Simulation summary

We ran HSE on a Li_Zn-Ag_Zn pair in zincite (ZnO) (charge 0, spin 1, about Cs symmetry, nucleus: Zn with 4 O at 1.96 to 1.98 Å, 3.28 Å from the atom with the most spin, mean of 2 alike) and found that its quadrupole coupling constant of ⁶⁷Zn is 6.15 MHz, its EFG asymmetry parameter η is 0.89, its Voronoi spin population of the atom is 0.004 electrons, its PAW-sphere s spin population of the atom is -0.003 electrons, its spin-up minus spin-down p occupation in the atom's PAW sphere is -0.003 electrons and its d-orbital spin population in the atom's PAW sphere is 0.011 electrons.